First-principles data

Q: What does AM05 give for the (11-20) surface of YCuSe2 (P3m1) (6.1 Å film) (remark: doubtful: it includes the strain energy of another functional's geometry)?
A: The surface energy is 0.66 J/m2.

Q: What does r2SCAN give for the (100) face of monoclinic Fe8Al2Si (C2/m) (d_slab = 15.0 Å)?
A: The density of states within about 0.2 eV of the Fermi level is 0.674 states/eV per atom, the spin polarisation near the Fermi level is -39.09 % and the largest spin moment on one atom is 2.900 μB.

Task: estimate the PBEsol result for the (010) surface of ScCoTiSi2 (C2/m) (3.9 Å film).
Answer: surface energy 2.29 J/m2

Task: estimate the HSE06 result for Zn substituting for Ga (ZnGa) (9-fold site) in tetragonal MnGa5 (I4/mcm) (on 1 of 20 sublattice sites) (remark: doubtful: it includes the strain energy of another functional's geometry).
Answer: substitution energy -0.01 eV

Q: What does PBEsol give for Sc2Zr3Zn2 (R3m) (remark: doubtful: the average over energy may be far from the value at the Fermi level itself, and can even change the other way)?
A: The density of states within about 0.2 eV of the Fermi level is 0.623 states/eV per atom.

Task: estimate the LDA result for a neutral vacant Ca site (VCa) in orthorhombic CaLaNi4In2 (Pmm2) (vs. pure elements, 32 atoms/cell) (remark: doubtful: it includes the strain energy of another functional's geometry).
Answer: formation energy 3.16 eV

Task: estimate the HSE06 result for the (010) surface of Zr2Pt2Ga (C2/c) (11.2 Å film).
Answer: work function 3.73 eV

Q: What does PBEsol give for Sn substituting for Al in zinc-blende AlAs (F-43m) (1 in 27)?
A: The calculated widest gap near the Fermi level is 1.203 eV and the calculated gap between filled and empty levels is 0.000 eV.
Experimentally, undoped AlAs (F-43m) has a band gap of 2.16 eV (approximate).